formula; symmetry; case; functional; remark; result
β-Ga2O3; C2/m; Li on Ga's site next to interstitial H, on the Ga site with 4 O neighbours at a mean 1.84 Å, net spin 2 μB at charge +1 and 1 μB at charge 0; HISS; "the host also self-traps holes; such values missed their lab check"; "vertical emission energy for radiative hole capture at charge state 0 0.28 eV; vertical photoionisation energy for hole release from charge state +1 3.16 eV"
cubic yttrium oxide; -; Sb_Y center, Y site type: 6 × O at mean 2.28 Å, spin polarization 1 μB at q = +1 and 0 μB at q = 0; HSE; "one charge is never the lowest (negative U); the host also self-traps holes; such energies were too low in their lab check"; "vertical emission energy for radiative hole capture at charge state 0 1.27 eV; vertical photoionisation energy for hole release from charge state +1 4.06 eV"
monoclinic HfO2; P21/c; N on O's site next to a vacancy of O, on the O site with 3 Hf neighbours at a mean 2.08 Å and the O site with 3 Hf neighbours at a mean 2.08 Å, net spin 1 μB at charge +2 and 0 μB at charge +1, in a metastable form at charge +1; r²SCAN; "one charge is never the lowest (negative U); the host also self-traps holes; such energies were too low in their lab check"; "vertical emission energy for radiative hole capture at charge state +1 0.08 eV; vertical photoionisation energy for hole release from charge state +2 2.26 eV"